Simulation summary

Ba$_6$Au$_2$Al intermetallic (space group Fmmm), neutral $\mathrm{Au_{i}}$, 27 atoms per supercell by r²SCAN+SOC → density of states within about 0.4 eV of the Fermi level 0.820 states/eV per atom